Calculated properties

Crystal; Symmetry; Case; Functional; Remark; Result
3C-SiC; #216; Cu(Si) center, μ_tot(q = 0) = 3 μB, μ_tot(q = -1) = 2 μB; DD-r2SCAN; "the spin is unsure; such values missed their lab check"; "reorganization energy in charge state 0, from the optimized geometry of charge state -1 0.27 eV; dimensionless Huang–Rhys coupling constant S for the defect relaxing in charge state 0 from its charge -1 geometry 4.7; effective mode energy in charge state 0, one-dimensional 0/-1 configuration coordinate 46 meV; reorganization energy in charge state -1, from the optimized geometry of charge state 0 0.27 eV; dimensionless Huang–Rhys coupling constant S for the defect relaxing in charge state -1 from its charge 0 geometry 4.6; effective mode energy in charge state -1, one-dimensional 0/-1 configuration coordinate 48 meV"
wurtzite ZnO; P63mc; P on O's site, net spin 1 μB at charge +4 and 0 μB at charge +3; HISS; "it has rearranged away from the named sites; one charge is never the lowest (negative U); the same atoms are lower as another defect; an unsure charge correction; such values missed their lab check"; "reorganization energy in charge state +4, from the optimized geometry of charge state +3 1.23 eV; reorganization energy in charge state +3, from the optimized geometry of charge state +4 1.27 eV"
sapphire (Al2O3); -; Re(Al) center, μ_tot(q = +3) = 1 μB, μ_tot(q = +2) = 2 μB; r2SCAN meta-GGA; such values missed their lab check; "reorganization energy in charge state +3, from the optimized geometry of charge state +2 0.99 eV; dimensionless Huang–Rhys coupling constant S for the defect relaxing in charge state +3 from its charge +2 geometry 12; effective mode energy in charge state +3, one-dimensional +3/+2 configuration coordinate 68 meV; reorganization energy in charge state +2, from the optimized geometry of charge state +3 1.06 eV; dimensionless Huang–Rhys coupling constant S for the defect relaxing in charge state +2 from its charge +3 geometry 14; effective mode energy in charge state +2, one-dimensional +3/+2 configuration coordinate 67 meV"
zinc-blende GaSb; F-43m; Ni on Ga's site, net spin 2 μB at charge -1 and 1 μB at charge -2; DD-r2SCAN; such values missed their lab check; "reorganization energy in charge state -1, from the optimized geometry of charge state -2 0.11 eV; dimensionless Huang–Rhys coupling constant S for the defect relaxing in charge state -1 from its charge -2 geometry 10; effective mode energy in charge state -1, one-dimensional -1/-2 configuration coordinate 10 meV; reorganization energy in charge state -2, from the optimized geometry of charge state -1 0.10 eV; dimensionless Huang–Rhys coupling constant S for the defect relaxing in charge state -2 from its charge -1 geometry 10; effective mode energy in charge state -2, one-dimensional -1/-2 configuration coordinate 10 meV"
B1 MgO; -; Os(Mg) center, μ_tot(q = 0) = 0 μB, μ_tot(q = -1) = 1 μB; DD-r2SCAN; "from an extrapolated curve; such values missed their lab check"; "reorganization energy in charge state -1, from the optimized geometry of charge state 0 1.97 eV; dimensionless Huang–Rhys coupling constant S for the defect relaxing in charge state -1 from its charge 0 geometry 33"
β-Ga2O3; C2/m; N on O's site next to a vacancy of O, on the O site with 3 Ga neighbours at a mean 1.91 Å and the O site with 4 Ga neighbours at a mean 2.01 Å, net spin 0 μB at charge +1 and 1 μB at charge 0, in a metastable form at charge +1; r2SCAN meta-GGA; "one charge is never the lowest (negative U); such values missed their lab check"; reorganization energy in charge state +1, from the optimized geometry of charge state 0 1.70 eV
diamond cubic Si; Fd-3m; Sb on Si's site next to Sb on Si's site, net spin 0 μB at charge +2 and 1 μB at charge +1; HSE06 hybrid DFT; "the pair isn't bound at some charges; depends on the cell's size; such values missed their lab check"; "reorganization energy in charge state +2, from the optimized geometry of charge state +1 0.01 eV; dimensionless Huang–Rhys coupling constant S for the defect relaxing in charge state +2 from its charge +1 geometry 0.46; effective mode energy in charge state +2, one-dimensional +2/+1 configuration coordinate 26 meV; reorganization energy in charge state +1, from the optimized geometry of charge state +2 0.01 eV; dimensionless Huang–Rhys coupling constant S for the defect relaxing in charge state +1 from its charge +2 geometry 0.44; effective mode energy in charge state +1, one-dimensional +2/+1 configuration coordinate 24 meV"
alpha-Ge; -; N(Ge)–Al(Ge) pair, μ_tot(q = 0) = 0 μB, μ_tot(q = -1) = 1 μB; r2SCAN meta-GGA; "one charge is never the lowest (negative U); such values missed their lab check"; "reorganization energy in charge state 0, from the optimized geometry of charge state -1 0.42 eV; dimensionless Huang–Rhys coupling constant S for the defect relaxing in charge state 0 from its charge -1 geometry 19; effective mode energy in charge state 0, one-dimensional 0/-1 configuration coordinate 22 meV; effective mode energy in charge state -1, one-dimensional 0/-1 configuration coordinate 11 meV"
B3 AlSb; -; N(Sb) center; r2SCAN+rVV10 with HSE06 band edges; unreliable, as a larger cell changes the relaxation energy greatly; structural relaxation energy after a defect of charge -1 captures a hole 0.12 eV
zircon (ZrSiO4); -; V(O) center, μ_tot(q = 0) = 0 μB, μ_tot(q = -1) = 1 μB; DD-r2SCAN; such values missed their lab check; "reorganization energy in charge state 0, from the optimized geometry of charge state -1 0.89 eV; dimensionless Huang–Rhys coupling constant S for the defect relaxing in charge state 0 from its charge -1 geometry 17; effective mode energy in charge state 0, one-dimensional 0/-1 configuration coordinate 43 meV; reorganization energy in charge state -1, from the optimized geometry of charge state 0 0.86 eV; dimensionless Huang–Rhys coupling constant S for the defect relaxing in charge state -1 from its charge 0 geometry 17; effective mode energy in charge state -1, one-dimensional 0/-1 configuration coordinate 41 meV"
rutile TiO2; P42/mnm; Re on Ti's site, net spin 0 μB at charge +3 and 1 μB at charge +2; HISS; "depends on the cell's size; such values missed their lab check"; "reorganization energy in charge state +3, from the optimized geometry of charge state +2 1.10 eV; dimensionless Huang–Rhys coupling constant S for the defect relaxing in charge state +3 from its charge +2 geometry 22; effective mode energy in charge state +3, one-dimensional +3/+2 configuration coordinate 43 meV; reorganization energy in charge state +2, from the optimized geometry of charge state +3 1.08 eV; dimensionless Huang–Rhys coupling constant S for the defect relaxing in charge state +2 from its charge +3 geometry 24; effective mode energy in charge state +2, one-dimensional +3/+2 configuration coordinate 38 meV"
HfZrO4; #7; V(Hf) center, μ_tot(q = 0) = 0 μB, μ_tot(q = -1) = 1 μB; HISS; "the same atoms are lower as another defect; a lower electronic state was found; such values missed their lab check"; "reorganization energy in charge state 0, from the optimized geometry of charge state -1 3.05 eV; reorganization energy in charge state -1, from the optimized geometry of charge state 0 4.38 eV"